Simulation summary

Sr4GaSi3 in Pmm2, no. 25, point defect Pb_Ga, 1 in 4
functional: HSE06
substitution energy: 0.0 eV

VPt4Pd2 in C2/m, no. 12, (001) face, 12.2 Å film
functional: rMS-RPBEl
average DOS within approximately ±0.2 eV of the Fermi level: 1.201 states/eV per atom